Computed values

Within scalar-relativistic MP2, a single gas-phase pair of neutral C and Co atoms (lowest-lying state found, central collision (b = 0), energy in the centre-of-mass frame) (remark: not checked against measurements) is found to have a minimum internuclear distance at a collision energy of 30 eV of 0.862 angstrom, a minimum internuclear distance at a collision energy of 100 eV of 0.685 angstrom, a minimum internuclear distance at a collision energy of 300 eV of 0.521 angstrom, a minimum internuclear distance at a collision energy of 1000 eV of 0.338 angstrom and a minimum internuclear distance at a collision energy of 3000 eV of 0.2097 angstrom.